| formula | symmetry | system | method | remark | surface formation energy [J/m2] |
|---|---|---|---|---|---|
| orthorhombic CaNiGa4 | Pmma | (0 0 1) face, 20.5 Å film | BEEF-vdW | doubtful: it includes the strain energy of another functional's geometry | 0.59 |
| tetragonal MgCoGe | P4/nmm | (1 0 0) face, 17.3 Å film | HISS | doubtful: it includes the strain energy of another functional's geometry | 1.73 |
| monoclinic Y2Pd2Cu3 | C2/m | (1 0 0) face, 13.3 Å film | PET-MAD-S 1.6 (machine-learned potential) | - | 1.30 |
| La3As2S | Immm | (010) surface, 9.0 Å film | r2SCAN+SOC | - | 0.66 |
| cubic Ba2As | Fm-3m | (1 1 0) face, 8.2 Å film | MACE-MPA-0 (machine-learned potential) | - | 0.32 |
| monoclinic Mg6S5Se | C2/m | (0 1 0) face, 16.6 Å film | HSE06 | - | 1.01 |
| PdBiTe | P213 | (001) surface, 13.3 Å film | PET-OMAD-S (machine-learned potential) | - | 0.48 |
| tetragonal MgCd4S3Te2 | I-4m2 | (1 0 0) face, 8.6 Å film | r2SCAN+D3(BJ)-ATM | - | 0.46 |
| InGa2Al2Sb5 | Cm | (010) surface, 6.6 Å film | optPBE-vdW | doubtful: it includes the strain energy of another functional's geometry | 0.58 |
| tetragonal YTi2Co3 | P4/mmm | (1 1 0) face, 4.2 Å film | HSE06 | doubtful: it includes the strain energy of another functional's geometry | 1.74 |
| tetragonal Ti5MoCu2 | I4/mmm | (1 0 0) face, 4.4 Å film | PET-MAD-S 1.6 (machine-learned potential) | - | 2.11 |
| RuAl2 | Fddd | (001) surface, 8.8 Å film | HSE12s | doubtful: it includes the strain energy of another functional's geometry | 2.22 |